[DFT-r2SCAN] Na2Ga4O7 (P-3): density = 4.84 g/cm³, energy above competing phases = 50 meV/atom, cohesive energy = 4.59 eV/atom
[DFT-r2SCAN] K1 O1 Rb1 (P-62m, #189): density = 3.67 g/cm³, cohesive energy = 2.57 eV/atom
[DFT-r2SCAN] Ca1 N3 Re1 (Cc, #9): formation energy = -0.55 eV/atom
[DFT-PBE] Ba2 N2 Zn1 (I4/mmm, #139): density = 5.35 g/cm³, energy above competing phases = -23 meV/atom, cohesive energy = 3.54 eV/atom
[DFT-HSE06] Ag1 N1 O2 (Imm2, #44): calculated band gap = 2.88 eV
[vdW-DF-cx] Au1 Ca1 I1 (P4/nmm, #129): magnetic moment = 0.00 μB/atom
[spin-polarised G₀W₀@HSE06 (with PBE+U's spin-orbit coupling added)] α-MnSe, start: HSE06: band gap by G0W0 from HSE06 with spin-orbit coupling = 2.59 eV, splitting of the conduction edge between the spins by G0W0 from HSE06 with spin-orbit coupling = 0.00 eV, margin from the conduction edge up to the lowest empty d level by G0W0 from HSE06 with spin-orbit coupling = 0.44 eV
[DFT-r2SCAN] Au3 Be2 Ir1 (P4/mmm, #123): bulk modulus = 175 GPa
[DFT-HSE06] Cd1 Te4 Zn3 (Cm, #8): calculated band gap = 1.88 eV
[DFT-r2SCAN] CaMn3V4O12 (Im-3): largest atomic moment = 3.54 μB, magnetisation = 1.10 T, size of the spin polarisation at Fermi level = 100 %, lead of parallel spins over the best other order = 15 meV per magnetic atom
[DFT-r2SCAN] K1 Nb2 O6 Sr1 (P4/mmm, #123): magnetic moment = 0.00 μB/atom
[r²SCAN+U] Al2 Be1 O6 V1 (P2_12_12_1, #19): volume = 8.7 Å³/atom